Computed values

the calcium gallium aluminum sulfide CaGaAlS$_{4}$ in No. 63 was studied in DFT-LDA, where its electron effective mass m* equals 0.49 m_e.